formula; symmetry; method; result
C12H20Cl2CuN4O12; P-1, #2; HSE06; sizes of the largest moments within atomic spheres (Cu) 0.70 μB
Al2SbSe4; P4/nnc, #126; r2SCAN+rVV10; distance to the next valence band 0.00 eV
Ba2MgPd3Sn4; P-4m2, #115; r2SCAN; "mean Bader charge (Ba) 1.26 e; mean Bader charge (Mg) 1.46 e; mean Bader charge (Pd) -0.89 e; mean Bader charge (Sn) -0.32 e"
BaSr2ZnO4; Cmcm; r2SCAN + spin-orbit coupling; r2SCAN gap with the coupling 3.34 eV
SrRuO4; I41/amd, #141; r2SCAN; "hole mass (in the ab plane) 17 m_e; hole mass (along c) 3.2 m_e"
La8Zn2Ga; C2/m, #12; r2SCAN; "permittivity at 633 nm (ε1) -11; permittivity at 633 nm (ε2) 25"
Sr2LaGaO; P4/mmm, #123; r2SCAN+rVV10; "absorption of a small sphere in water (400 to 700 nm) 23 μm²/μm³; absorption of a small sphere in water (700 to 1350 nm) 5.7 μm²/μm³"
CoPt3O8; R-3m, #166; r2SCAN+rVV10; "elastic constant (C11) 376 GPa; elastic constant (C12) 105 GPa; elastic constant (C13) 33.0 GPa; elastic constant (C33) 56.3 GPa; elastic constant (C44) 15.6 GPa; elastic constant (C14) 3.5 GPa"